CCSD(T)//ωB97X-D3(BJ) gives the gas-phase dissociative electron attachment e⁻ + SiMe2(SH) → SiMe(SH)⁻ + CH3 (remark: not checked against measurements) a reaction threshold energy from thermochemistry at 0 K of 1.61 eV.

ωB97M-V//ωB97X-D3(BJ) predicts that dissociative ionization of gaseous Ga(NH2)3 to Ga(NH2)2⁺ + NH2 + 2e⁻ by electron impact (remark: not checked against measurements) has a reaction threshold energy from thermochemistry at 0 K of 10.40 eV.

ωB97M-V//ωB97X-D3(BJ) predicts that the gas-phase dissociative ionization e⁻ + HfCl3(StBu) → HfCl2(StBu)⁺ (rearranged) + Cl + 2 e⁻ (remark: not checked against measurements) has a reaction threshold energy from thermochemistry at 0 K of 11.68 eV.

ωB97M-V//ωB97X-D3(BJ) gives the gas-phase dissociative electron attachment e⁻ + GaH2(NEt2) → GaH2⁻ + NEt2 (remark: not checked against measurements) a reaction threshold energy from thermochemistry at 0 K of 2.17 eV.

ωB97M-V//ωB97X-D3(BJ) gives the gas-phase ion-pair formation e⁻ + Ru(allyl)I(CO) → Ru(allyl)I⁻ + CO⁺ + e⁻ (remark: not checked against measurements) a reaction threshold energy from thermochemistry at 0 K of 14.08 eV.

B2GP-PLYP-D3(BJ)//ωB97X-D3(BJ) gives the gas-phase dissociative electron attachment e⁻ + AlCl2(NMe2) → AlCl(NMe2) + Cl⁻ (remark: not checked against measurements) a reaction threshold energy from thermochemistry at 0 K of 1.54 eV.

B2GP-PLYP-D3(BJ)//ωB97X-D3(BJ) predicts that the fragmentation of gaseous CH3CCl3 into CCl3 and CH3⁻ upon electron capture (parent molecule: 1,1,1-trichloroethane) (remark: not checked against measurements) has a reaction threshold energy from thermochemistry at 0 K of 3.62 eV.

B2GP-PLYP-D3(BJ)//ωB97X-D3(BJ) predicts that gas-phase negative ion formation via e⁻ + FeO(OH) → Fe(OH)⁻ + O (remark: not checked against measurements; a ground state's spin is unsure) has a reaction threshold energy from thermochemistry at 0 K of 3.36 eV.

r2SCAN-D4//ωB97X-D3(BJ) predicts that the gas-phase ion-pair formation e⁻ + α-terpinene → C10H15⁺ (SMILES C[C](C)C1=CC=C(C)CC1) + H⁻ + e⁻ (parent molecule: 1-isopropyl-4-methyl-1,3-cyclohexadiene) (remark: not checked against measurements) has a reaction threshold energy from thermochemistry at 0 K of 8.36 eV.

ωB97M-V//ωB97X-D3(BJ) predicts that the reaction TeCl(NCO)(g) + e⁻ → TeCl(g) + NCO⁺(g) + 2e⁻ (remark: not checked against measurements) has a reaction threshold energy from thermochemistry at 0 K of 14.10 eV.

B2GP-PLYP-D3(BJ)//ωB97X-D3(BJ) predicts that dissociative electron ionisation of an isolated GaI3 molecule into GaI2⁺, atomic iodine and 2 outgoing electrons (remark: not checked against measurements) has a reaction threshold energy from thermochemistry at 0 K of 10.13 eV.

B2GP-PLYP-D3(BJ)//ωB97X-D3(BJ) gives the gas-phase dissociative ionization e⁻ + AlCl3(NHMe2) → AlCl3⁺ + HNMe2 + 2 e⁻ (remark: not checked against measurements) a reaction threshold energy from thermochemistry at 0 K of 13.28 eV.

B2GP-PLYP-D3(BJ)//ωB97X-D3(BJ) predicts that dissociative electron ionisation of an isolated CuCl(OH2) molecule into Cu(OH2)⁺, atomic chlorine and 2 outgoing electrons (remark: not checked against measurements) has a reaction threshold energy from thermochemistry at 0 K of 10.92 eV.

ωB97M-V//ωB97X-D3(BJ) predicts that the gas-phase dissociative ionization e⁻ + SbMe3 → SbMe2⁺ + CH3 + 2 e⁻ (remark: not checked against measurements) has a reaction threshold energy from thermochemistry at 0 K of 9.98 eV.

r2SCAN-D4//ωB97X-D3(BJ) predicts that OH⁻ formation from gaseous TiO(OH)2 by electron-induced ion-pair dissociation, leaving TiO(OH)⁺ (remark: not checked against measurements) has a reaction threshold energy from thermochemistry at 0 K of 10.68 eV.

CCSD(T)//ωB97X-D3(BJ) gives the gas-phase dissociative ionization e⁻ + SnCp(OH) → SnCp⁺ + OH + 2 e⁻ (remark: not checked against measurements) a reaction threshold energy from thermochemistry at 0 K of 9.18 eV.